{"compound": "Pt4AgZn5", "space_group": "P4/mmm, #123", "method": "PBEsol", "remark": "without LO-TO splitting", "highest phonon wavenumber at q = 0 (without LO–TO splitting) [cm⁻¹]": 221}